Calculations on the reaction C6H6N* + H2 → aniline + H* at a full inhibitor layer of aniline (bound by aniline + OH* → C6H6N* + H2O; 3.6 per nm²) on wurtzite CoO(0001) with 5.7 bridging OH per nm² (a model of cobalt's native oxide) (1.40 nm² cell) with r2SCAN+rVV10 (remark: the reference surface relaxed to a lower form; the surface rearranged as it relaxed) yield a H–N separation at the saddle point for the bond that forms of 1.42 Å, a H–Co separation at the saddle point for the bond that forms of 1.68 Å, an interatomic H–H distance at the TS for a bond that breaks of 0.96 Å, a shorter of the two scissile nitrogen–cobalt bond distances at the transition state of 1.99 Å, a longer of the two scissile N–Co bond lengths in the TS geometry of 3.19 Å and a lower limit of the transition-state imaginary frequency of 762 cm^-1. With LC-ωPBE + transition-state theory with a kT/h prefactor, we obtain for a C dangling bond (backed by three Si) near the interface of SiO2 on the polar faces of 4H-SiC (model 3) (0.8 Å into the 4H-SiC from interface 2, the C face, (000-1), of 4H-SiC against SiO2, total charge 0, reaction: C• + H2 → C-H + H) (remark: one path at one site in one model; the same calculation in HSE06 missed its lab check) a log10 of the reverse-reaction rate per second with zero-point vibrational energy correction, 125 °C of 8.8 and a log10 of the reverse-reaction rate per second with zero-point vibrational energy correction, 400 °C of 10.7.